Q: What does GAM give for AlCo₂Ge in P4/mmm (on the lattice of Co2AlSi) (remark: without LO-TO splitting)?
A: The highest-frequency Γ mode without LO–TO splitting is 427 cm-1.